First-principles data

Sr$_3$Ga$_2$N$_4$ [Pnna, No. 52], wavelength: 355, thickness: 2000, diameter: 50, bias: 3, gap: HSE06, bands: semilocal, shift: 0.34 | a photodiode's simulation (drift-diffusion from r²SCAN and HSE06, with an input set by hand) (remark: with an input set by hand) | photodiode f$_{3dB}$: 3.27 GHz | QE (λ = 355 nm): 100 % | efficiency-bandwidth product: 3.26 GHz | photodiode saturation current density: 357.1 A/cm²
KSr$_8$ (301) surface [I4/mmm, No. 139] | r²SCAN | work function Φ: 2.69 eV
Y12Co6Bi [Im-3] | r²SCAN | principal plasma energy ratio ħω_p,mid/ħω_p,max: 1 | solar-weighted absorptance of a planar surface: 47 % | light transmittance τ$_v$ of a layer of thickness 10 nm under daylight illumination: 22 % | plasmonic quality factor −ε$_1$/ε$_2$ at 633 nm: 0.00 | reflectivity at 633 nm: 50 % | polarization contrast in reflectance at 633 nm: 0 points
Zr$_6$ON$_5$ [C2/m, No. 12] | linear response in r²SCAN | EPC constant λ: 1.04
BaPdCd$_2$ [Cmcm, No. 63] | r²SCAN | E$_{form}$: -0.51 eV atom⁻¹
Gd$_3$CuO$_6$ [P$\bar{1}$, No. 2], temperature: 300 | r²SCAN+U (remark: without scattering by spins) | phonon thermal conductivity κ$_{ph}$ in the direction where it is highest, from the Boltzmann equation with r2SCAN+U at room temperature: 3.87 W m-1 K-1 | κ$_l$,avg (300 K, isotopically pure, BTE, r²SCAN+U): 3.47 W m-1 K-1 | r2SCAN+U phonon thermal conductivity in the a direction at room temperature from Boltzmann transport theory: 3.83 W m-1 K-1 | lattice thermal conductivity along the b axis at room temperature (BTE, r2SCAN+U): 3.48 W m-1 K-1 | κ$_{ph}$ ∥ c (300 K, BTE, r2SCAN with Hubbard U): 3.18 W m-1 K-1
CaIn$_2$O$_4$ [Fd$\bar{3}$m, No. 227] | HSE | volume per atom: 14.2 Å³ per atom
K$_3$Y(BO$_3$)$_2$ [Pnnm, No. 58] | r²SCAN, from the elastic constants | compressional wave speed in the polycrystal: 5.86 km/s | v$_t$ (polycrystal): 2.60 km/s | Θ$_D$ (elastic): 277 K
ZnMnSi2O6 [P21/c], temperature: 300 | Boltzmann equation in the hybrid HSE06 | HSE06-BTE average phonon linewidth normalized by frequency at room temperature: 3.41 % | coherence fraction κ$_C$/κ$_L$ at room temperature (HSE06, BTE): 26.76 %
langasite-type La$_3$Ga$_5$HfO$_{14}$ | HSE | theoretical smallest direct band-gap energy E$_g$,dir: 5.64 eV | theoretical E$_{gap}$ with SO coupling: 5.57 eV | mass density: 6.30 g/cm³ | energy relative to competing phases: -2 meV per atom
HfTi$_5$C$_5$ [C2/m, No. 12] | r²SCAN | mass density: 6.24 g/cm³ | energy relative to competing phases: 75 meV per atom | E$_{coh}$: 7.09 eV atom⁻¹ | N(E$_F$): 0.34 per eV per atom
KCOF$_3$ [P2$_1$/c, No. 14] | the Bethe-Salpeter equation for an X-ray absorption spectrum (on r²SCAN's bands) | C K-edge XANES first-peak cross section (BSE): 20.8 Mb
tetragonal TlInTe$_2$ | Meep, on r²SCAN+rVV10 with the gap of HSE06 | 193 nm extinction ratio as a wire-grid polarizer: 14.8 dB | transmittance of the wire-grid polariser at a wavelength of 193 nm: 30 %
TaMo$_3$Ga$_2$C$_2$ [P3m1, No. 156] | r²SCAN | mass density: 9.72 g/cm³ | energy relative to competing phases: 69 meV per atom | E$_{coh}$: 5.95 eV atom⁻¹ | N(E$_F$): 0.53 per eV per atom
MnCo$_3$Ge$_2$ [Pmma, No. 51], double counting: fixed, bands: r2scan, kelvin: 600 | r²SCAN+DMFT at 600 K with a fixed double counting | resistivity change with the assumed scattering rate scaled by 0.1: 20 % | paramagnetic PF (DMFT, 600 K): 0.1 μW/(cm K²) | electronic thermal conductivity κ$_e$ in the paramagnetic state at 600 K from DMFT: 12.1 W m-1 K-1
Zn2BeO3 [Cmc21], temperature: 300 | derived from AMSET without the carriers' screening of phonons (r²SCAN's bands fitted to HSE06's, with spin-orbit coupling), and from the phonons' Boltzmann equation (r²SCAN+rVV10) | peak n-type ZT at 600 K with the lattice thermal conductivity scaled from 300 K: 0.0127